DFT results

formula  system  method  remark  result
pristine (101) face of TiO$_{2}$ in the anatase structure  ordered monolayer of the phosphonic acid C6H6F9O3P (R-PO(OH)2 → RPO3H* + H*, R = 1H,1H,2H,2H-perfluorohexyl, H* on a surface anion)  rev-vdW-DF2  not checked against measurements; a small difference, which magnifies errors  incremental reaction energy per added molecule (2.07 → 2.58 nm⁻², negative if exothermic) -3.0 eV; incremental reaction energy per added molecule (2.58 → 3.45 nm⁻², negative if exothermic) -2.4 eV
bare rutile SnO$_{2}$(110)  ordered monolayer of the thiol C6H6S (R-SH → RS* + H*, R = phenyl, H* on a surface anion)  r2SCAN+rVV10 on rev-vdW-DF2 geometries  not checked against measurements; sensitive to the slab's thickness; a small difference, which magnifies errors  incremental reaction energy per added molecule (2.33 → 3.11 nm⁻², negative if exothermic) -1.4 eV; incremental reaction energy per added molecule (3.11 → 4.66 nm⁻², negative if exothermic) -0.6 eV